DFT results

When Zr2N2Te in I4/mmm (compare: structure) is calculated with LDA against the same structure, the energy in LDA above the lower structure in its try's report is 93 meV per atom.
We ran LDA against the same structure on sodium sulfide in No. 62 (compare: structure) and found that its energy in LDA above the lower structure in its try's report is 27 meV per atom.
We ran LDA against the same structure on S6ScTb3 in No. 146 (compare: structure) and found that its energy in LDA above the lower structure in its try's report is 111 meV per atom.
When HfIrSi in No. 189 (compare: structure) is calculated with LDA against the same structure, the energy in LDA above the lower structure in its try's report is 32 meV per atom.
When rocksalt indium nitride (compare: structure) is calculated with LDA against the same structure, the energy in LDA above the lower structure in its try's report is 165 meV per atom.
When trirutile-type magnesium tantalate (compare: structure) is calculated with LDA against the same structure, the energy in LDA above the lower structure in its try's report is 3 meV per atom.
When osmium dioxide in No. 87 (compare: structure) is calculated with LDA against the same structure, the energy in LDA above the lower structure in its try's report is 126 meV per atom.